Computed values

With r²SCAN+rVV10 on r²SCAN geometries, we obtain for amorphous Y2Si2O7 with one added Ru atom (q = -1, midgap Fermi level, mean over the most stable site in each supercell) (remark: not checked against measurements; a learned potential made the glass) an incorporation energy with respect to bulk Ru of 4.60 eV and a solution energy relative to an isolated Ru atom of -2.07 eV.
With ωB97M-V//ωB97X-D3(BJ), we obtain for the gas-phase dissociation HiPr-fmd⁺ → iPr-fmd + H⁺ (parent molecule: N,N'-diisopropylformamidine) (remark: not checked against measurements) a 0 K dissociation energy of 9.67 eV.
With r²SCAN+rVV10, we obtain for the etch step (*Ge)(*GeH)2GeH + HF(g) + HF(g) → (*Ge)(*GeH)2GeF + HF(g) + H2(g) (HF replacing H, with a second HF as the proton's relay) on H-terminated Ge(110) (one H per surface Ge atom) (periodic slab with a lateral area of 1.36 nm²) (remark: its k-points omit Γ, so the gap may be too wide) a bottom of the slab's unoccupied states relative to vacuum at the end of the step, with any evolved gas removed of -3.05 eV.
Calculations on a neutral Tc atom interacting with a neutral Ta atom in vacuum (state: lowest found, energy reference: free atoms) with scalar-relativistic LDA (remark: not checked against measurements) yield a pair interaction energy at an interatomic distance of 0.8 Å of 605.3 eV, a pair interaction energy at an interatomic distance of 0.9 Å of 352.3 eV and a pair interaction energy at an interatomic distance of 1 Å of 205.6 eV.
With r2SCAN meta-GGA, we obtain for gallium arsenide [F-43m] (under [100] uniaxial compressive stress) a true compressive stress at 12% compression of 7.93 GPa, a true compressive stress at 14% compression of 8.67 GPa, a true compressive stress at 16% compression of 9.24 GPa, a true compressive stress at 18% compression of 9.49 GPa, a true compressive stress at 20% compression of 9.64 GPa and a true compressive stress at 22% compression of 9.54 GPa.
Calculations on the reaction SiHCl3(g) → SiHCl2* + Cl* (dissociative adsorption) at the two atoms of one dimer (bare Si and bare Si) on otherwise H-covered Si0.25Ge0.75(001)-2×1 (2.51 nm² cell) with r²SCAN+rVV10 (remark: one random arrangement of the alloy) yield a ZPE(TS) − ZPE(adsorbed state) of -0.01 eV, a ZPE contribution to the saddle-point energy relative to the separated reactants of 0.00 eV, a change in zero-point energy on adsorption, before reaction of 0.01 eV and a zero-point vibrational energy (ZPVE) correction to the reaction energy of the product relative to the separated reactants of 0.02 eV.
Calculations on the removal of one surface atom as H2O(g) on α-cristobalite SiO2(101) with 4.9 Q3 silanols per nm² before adsorption, after taking up 4.9 HF per nm² (lateral cell area of 1.63 nm²) with RPBE//r²SCAN+rVV10 (remark: not checked against measurements; an upper bound) yield a lowest removal energy found among the sites, with any ligands supplied by the surface of 0.43 eV.
Calculations on O adsorbed on a freestanding MoSe2 monolayer (0.66 adsorbates per nm²) with RPBE-D3//r²SCAN+rVV10 (remark: not checked against measurements) yield an adsorption energy E_ads (negative = exothermic) of -2.28 eV and an adsorption energy relative to ½ O2 of 0.61 eV.
With HSE06 on r²SCAN geometries, we obtain for a Ga atom (neighbours O at 1.83, 1.88, 1.91, 1.92 and 2.09 Å; nearest metal Ga at 2.80 Å; 4.61 Å from the defect) at an O vacancy (charge +1; the missing O was bonded to 3 Ga; nearest metals Ga at 1.9 Å, Ga at 2.3 Å, Ga at 2.5 Å, Ga at 2.7 Å and Ga at 2.9 Å) in non-crystalline Ga2O3 (remark: not checked against measurements; a learned potential made the glass; the structure isn't a minimum in HSE06; this method's Ga and In couplings were 30 to 70% too small in two measured radicals; the isotropic part lacks core polarization; this form is never the stable one in HSE06) an a_iso for ⁶⁹Ga of 109 MHz, a principal ⁶⁹Ga hyperfine coupling constant of smallest magnitude of 104 MHz, an intermediate-magnitude principal value of the ⁶⁹Ga hyperfine tensor of 105 MHz and a largest-magnitude principal value of the ⁶⁹Ga hyperfine tensor of 117 MHz.
With harmonic transition-state theory on optB88-vdW//rev-vdW-DF2, we obtain for dissociation of adsorbed CH3C(O)CHC(CH2)O into adsorbed CH3C(O)CHCCH2 and an adsorbed O atom on Si-terminated PtSi(011) (axes b < a < c) (remark: the same calculation in rev-vdW-DF2 missed its lab check on barriers; the surface itself rearranges) a log10 of the reverse reaction rate per site in s⁻¹ at unit coverages and 300 °C of 2.1.
Calculations on an O atom (bonded to 3 In at 2.05 to 2.15 Å) in a-InGaZnO (In:Ga:Zn = 2:1:2) (melt-quench model no. 3, without defects) with LAK on r²SCAN geometries (remark: such values missed their lab check; a learned potential made the glass) yield a C_Q (e²qQ/h) of ¹⁷O of 5.28 MHz.
Calculations on the gas-phase dissociative ionization e⁻ + C2F5CH=CH2 → CH2CHCF2⁺ + CF3 + 2 e⁻ (parent molecule: 3,3,4,4,4-pentafluoro-1-butene) with PBE0-D3(BJ)//ωB97X-D3(BJ) yield a thermochemical threshold at 0 K of 11.03 eV.